First-principles data

Mo2ZrTiO8 (C222) was studied in DFT (PBEsol), where its formation energy from the elements equals -2.51 eV/atom.